{"formula": "initially clean amorphous HfO2 with 0.8 O atoms per nm² replaced by S", "case": "reaction O(surface) + 1/2 S2(g) → S(surface) + 1/2 O2(g), 1.20 nm² cell", "xc": "r2SCAN+rVV10", "remark": "not checked against measurements; one patch of a glass that a learned potential made", "integral reaction energy at this coverage, averaged from zero coverage [eV]": 1.23}